Simulation summary

r2SCAN+SOC predicts that a Li substitutional on Cu (4-fold site) in Cu3PdLa2As4 (C222, No. 21) (1 in 9) (remark: doubtful: it includes the strain energy of another functional's geometry) has an energy of substitution of -1.19 eV. DFT (r2SCAN) gives Pd2SbTe3 (P-3, No. 147) a DOS within ~0.4 eV of E_F of 0.443 states/eV per atom. PET-OMAD-S (machine-learned potential) predicts that a Si substitutional on Al in Al2Mg5Ba (Immm, No. 71) (1 in 16) has an energy of substitution of -0.53 eV. MS-PBEl gives Mg2Pd3Zn4 (C2/m) a DOS within ~0.2 eV of E_F of 0.287 states/eV per atom. DFT-LDA predicts that MgSeO4(100) surface (I-4, No. 82) (5.4 Å film) has an ionization potential of 8.55 eV. mBEEF predicts that Al3Ga4Ag(010) surface (C2/m, No. 12) (5.8 Å film) (remark: doubtful: the cells may differ in a second way, such as a distortion that only some of them made, so their differences needn't come from the stated change) has a vacuum work function of 4.42 eV. PBEsol+D3 predicts that the (001) surface of RbHgSbSe3 (P21/c) (12.6 Å film) has an ionization potential of 3.93 eV. DFT (r2SCAN) predicts that Sn2Ni2Sr2N(010) surface (C2/m, No. 12) (8.3 Å film) has a vacuum work function of 3.76 eV. MVS predicts that GaInLaCa(110) surface (F-43m, No. 216) (5.3 Å film) has a DOS within ~0.2 eV of E_F of 1.098 states/eV per atom. DFT (r2SCAN) gives ScAsS(100) surface (P4/nmm, No. 129) (10.9 Å film) a mean distance to the closest neighbouring atom of 2.523 Å, a vertical distance between the film's topmost and bottommost nuclei of 9.694 Å and a smallest interatomic separation of 2.447 Å. HSE06@PBE predicts that CdSeO4(100) surface (Pmn21, No. 31) (9.9 Å film) has an electron affinity of 5.21 eV. rVV10 gives TaZrSeTe3 (P3m1, No. 156) a DOS within ~0.4 eV of E_F of 0.466 states/eV per atom. hybrid DFT (HSE06) predicts that RuMnV6 (Amm2, No. 38) has a DOS within ~0.4 eV of E_F of 0.676 states/eV per atom. rVV10 gives a 2D sheet of Ti2Hf3S4Se6 (Cm, No. 8) (1 layer) an electron affinity of 5.49 eV. DFT (r2SCAN) gives Co2Ru (Immm, No. 71) an average volume per atom of 11.2 Å³/atom. HSE06+D3(BJ) gives Sb2S2Te (R3m) (remark: doubtful) a harmonic mean of the directional hole effective masses of 1.001 m_e. hybrid DFT (HSE06) predicts that WYN3(100) surface (Ama2, No. 40) (7.5 Å film) has a mean distance to the closest neighbouring atom of 1.901 Å, a vertical distance between the film's topmost and bottommost nuclei of 5.899 Å and a smallest interatomic separation of 1.740 Å. PET-OMAD-S (machine-learned potential) gives a Sb substitutional on Si (8-fold site) in AlPt4Sc2Si3 (P-4m2, No. 115) (1 in 12) an energy of substitution of 1.13 eV. HISS predicts that InSbTe2(10-10) surface (R-3m, No. 166) (7.7 Å film) has a calculated minimum direct energy gap of 0.644 eV. hybrid DFT (HSE06) predicts that MgCd3Ge2 (Pn-3m) has a calculated E_g of 0.00 eV. r2SCAN+rVV10 predicts that a neutral O-site vacancy (site 1 of 4) in HgB4O7 (Pmn21, No. 31) (48-atom cell) (remark: doubtful) has a total spin moment per cell of 0.312 μ_B and a maximum site-projected spin moment of 0.392 μ_B. HSE12 gives a neutral Se-site vacancy (site 1 of 2) in a sheet of NbSe2I2 (30-atom cell) a calculated widest gap in the density of states around E_F of 2.419 eV and a calculated HOMO-LUMO gap of 2.419 eV. TASK gives an As substitutional on O (4-fold site) in In2Si2O7 (Fd-3m, No. 227) (1 in 28) a calculated widest gap in the density of states around E_F of 1.726 eV. DFT (r2SCAN) gives the (100) surface of SrAuCuSi2 (I-4m2) (6.4 Å film) (remark: doubtful) a DOS within ~0.2 eV of E_F of 0.349 states/eV per atom.